{"formula": "amorphous-phase InGaZnO4", "case": "Zn atom (with a share of the trapped electrons; neighbours O at 1.94, 1.99 and 1.99 Å; nearest metal In at 2.58 Å; 2.2 Å from the defect) at an O vacancy holding one H (charge -1; as H on metal; the missing O was bonded to 1 In and 3 Zn; nearest metals In at 1.4 Å, Zn at 2.2 Å, Zn at 2.4 Å, Zn at 3.0 Å and In at 3.2 Å)", "xc": "r2SCAN", "remark": "such values missed their lab check; a learned potential made the glass; metals trap two of the electrons, and in HSE06 such forms are almost never as stable as charge +1; includes a lasting rearrangement of the glass", "nuclear quadrupole coupling constant C_Q of ⁶⁷Zn [MHz]": 10.9, "quadrupolar asymmetry": 0.45}
{"formula": "amorphous SiO2 surface with an OH density of 4.1 nm⁻²", "case": "(cyclopentadienyl)tris(dimethylamido)hafnium adsorbed on a full inhibitor layer of butyltrihydroxysilane (bound by Si(nBu)(OH)3 + H* → SiC4H11O2* + H2O; 2.8 per nm²), less one molecule per cell,, 10 Pa gas pressure, 1.45 nm² cell", "xc": "transition-state theory on ωB97M-V//r²SCAN+rVV10", "remark": "not checked against measurements; a better pose may have been missed; one patch of a glass that a learned potential made; the slab has a lower form; with estimated vibrations", "log10 of the equilibrium fractional coverage of the molecular (non-dissociated) precursor state at 250 °C, ignoring its reactions": -7.0}
{"formula": "NH2NH(a) → NH2(a) + NH(a) on the ruthenium (0001) surface", "xc": "harmonic transition-state theory on r²SCAN+rVV10//rev-vdW-DF2", "remark": "the same calculation in rev-vdW-DF2 missed its lab check on barriers", "log10 of the forward rate constant in s⁻¹ at 200 °C": 7.3, "log10 of the forward rate constant in s⁻¹ at 300 °C": 8.4, "log10 of the forward rate constant in s⁻¹ at 400 °C": 9.2, "log10 of the reverse rate constant in s⁻¹ at 300 °C, per site at unit coverages": -7.7}